- Bi2(SO4)3 (space group R-3): r2SCAN shifted to the HSE06 gap + spin-orbit coupling refractive index for 589 nm light polarised normal to the c axis 1.77, c-axis refractive index at 589 nm 1.75